EAM (force field) predicts that Al₁₂AgCu [C2/m, no. 12] has an average volume per atom of 16 Å^3/atom. SG4 gives a (11-20) slab of BiHgAs [R3m, no. 160] (thickness t = 10.0 Å) (remark: doubtful: it includes the strain energy of another functional's geometry) a γ_surf of 0.4 J/m^2.